Calculated properties

When BiLaSrBaO$_6$ (space group #2) is calculated with PBEsol, on the structure from HSE06, of the electrons alone, at long wavelengths, the n$_{PBEsol}$ is 2.173 and the Δn (PBEsol) is 0.024.